compound & symmetry & case & method & distance from Be to its nearest atom (in the bulk, charge -1) [Å] & Löwdin charge of Be (in the bulk, charge -1) [e] \\
\hline
GaN & P63mc & Be on Ga's site at the threading screw (c-type) dislocation, Burgers vector [0001], line along [0001], lowest core structure found, one defect per 10.4 Å of line & r2SCAN meta-GGA & 1.83 & 1.56 \\